C1 O4 Si1 in I4_1md | SevenNet-l3i5 (machine-learned potential) | elastic constant C44: 112.9 GPa | Poisson's ratio (Hill average): 0.313 | longitudinal speed of sound in a polycrystal: 9.567 km/s | transverse speed of sound in a polycrystal: 4.994 km/s | elastic Debye temperature: 778.1 K
Li2 P1 Pb1 Sb1 in P4mm | PET-MAD-S 1.6 (machine-learned potential) | elastic constant C44: 1.51 GPa | Poisson's ratio (Hill average): 0.404